* polar orthorhombic (Pca21) Hf0.5Zr0.5O2 with Al on 6.25% of the cation sites and P on 6.25% of the cation sites, stress-free, one quasi-random Hf14Zr14Al2P2O64 cell, uniform polarization reversal through the tetragonal structure: r2SCAN+rVV10 (remark: not checked against measurements; the tetragonal structure is distorted; the reversed state isn't stable) energy barrier to the tetragonal phase 14.6 meV per formula unit